Simulation summary

1. Zr2TiO4 in Fmmm: SevenNet-l3i5 (machine-learned potential) ΔE_mix vs. I4/mmm Ti₃O₄ and I4/mmm Zr₃O₄ 2.896 meV per atom